| compound | space group | functional | result |
|---|---|---|---|
| HfNiB4 | Pbam | r²SCAN | states at the Fermi level 0.29 per eV per atom |
| NbSeCl₃ | P2/c, no. 13 | r2SCAN+rVV10 | hole mass (along [10−1]) 1.6 m_e; hole mass (at 24° from the normal to the bc plane) 2.0 m_e; hole mass (along b) 3.8 m_e |